Rb2S2 (space group P-62m)
functional: r²SCAN+rVV10
theoretical density: 2.88 g/cm3
energy relative to competing phases: -33 meV atom⁻¹
crystal binding energy relative to isolated atoms: 3.06 eV/atom
experimental value: Rb2S2 (phase not stated): density 2.79 g/cm³